Simulation summary

Formula; Symmetry; Case; Method; Result
chalcopyrite LiGaTe2; I-42d; -; HSE; total magnetic moment per atom 0.00 μB per atom
CuIrY; Imma; (011)-oriented surface; r²SCAN+rVV10; surface energy σ 2.05 J/m^2